DFT results

According to r²SCAN with spin-orbit coupling in second variation, L10 FePd in P4/mmm has a r2SCAN orbital moment on the atom with the largest magnetic moment of 0.055 μ_B.
At the r²SCAN with spin-orbit coupling in second variation level, Co2CuGe2 in Pmma, #51 shows a r2SCAN orbital moment on the atom with the largest magnetic moment of 0.025 μ_B.
According to r²SCAN with spin-orbit coupling in second variation, W4FeCoB4 in P4/m, #83 has a r2SCAN orbital moment on the atom with the largest magnetic moment of 0.116 μ_B.
At the r²SCAN with spin-orbit coupling in second variation level, MgMnFeOsO6 in R3, #146 shows a r2SCAN orbital moment on the atom with the largest magnetic moment of 0.016 μ_B.
At the r²SCAN with spin-orbit coupling in second variation level, Rb3Mn2OsH9 in R-3m, #166 shows a r2SCAN orbital moment on the atom with the largest magnetic moment of 0.027 μ_B.
At the r²SCAN with spin-orbit coupling in second variation level, FeGeOsO6 in P312, #149 shows a r2SCAN orbital moment on the atom with the largest magnetic moment of 0.025 μ_B.
According to r²SCAN with spin-orbit coupling in second variation, WMnB in Pnma, #62 has a r2SCAN orbital moment on the atom with the largest magnetic moment of 0.061 μ_B.
According to r²SCAN with spin-orbit coupling in second variation, CrCl3 in P63/mcm has a r2SCAN orbital moment on the atom with the largest magnetic moment of -0.016 μ_B.
According to r²SCAN with spin-orbit coupling in second variation, Ir2MnAl in R-3m, #166 has a r2SCAN orbital moment on the atom with the largest magnetic moment of 0.054 μ_B.
According to r²SCAN with spin-orbit coupling in second variation, Fe2NiPt in P4/mmm, #123 has a r2SCAN orbital moment on the atom with the largest magnetic moment of 0.056 μ_B.
At the r²SCAN with spin-orbit coupling in second variation level, Mg2FeOsO6 in R3 shows a r2SCAN orbital moment on the atom with the largest magnetic moment of 0.013 μ_B.
At the r²SCAN with spin-orbit coupling in second variation level, CeCrOsO6 in P-31c, #163 shows a r2SCAN orbital moment on the atom with the largest magnetic moment of -0.031 μ_B.
According to r²SCAN with spin-orbit coupling in second variation, MnReF6 in C2/m has a r2SCAN orbital moment on the atom with the largest magnetic moment of 0.007 μ_B.
According to r²SCAN with spin-orbit coupling in second variation, RbFeF4 in P-6m2, #187 has a r2SCAN orbital moment on the atom with the largest magnetic moment of 0.010 μ_B.
At the r²SCAN with spin-orbit coupling in second variation level, Ta4MnFe3 in P4/mmm, #123 shows a r2SCAN orbital moment on the atom with the largest magnetic moment of 0.045 μ_B.
At the r²SCAN with spin-orbit coupling in second variation level, elpasolite K2NaCrF6 shows a r2SCAN orbital moment on the atom with the largest magnetic moment of -0.025 μ_B.